RPA+ on HSE06's orbitals predicts that Ag hopping between interstitial positions in rhombohedral LiTaO3 (q = +2, unpaired electrons: 1) (remark: this method missed its lab check) has a diffusion barrier in the (0 0 1) plane of 1.70 eV.